1/2[1-10](111) slip in cadmium telluride (CdTe) (F-43m, #216) (shuffle plane, 3% compression along the slip-plane normal, work done against that constant stress included) was studied in HSE06 on r2SCAN geometries (remark: not checked against measurements), where its unstable stacking energy, atoms relaxed only perpendicular to the fault plane equals 495 mJ/m². cyclo[CCCH2CH2CCHCH2CH2](ads) + O(ads) → cyclo[CCCH2CH2CHCCH2CH](ads) + OH(ads) on Ir(211) was studied in rev-vdW-DF2 (remark: not checked against measurements), where its reaction energy with each species adsorbed separately equals 0.02 eV.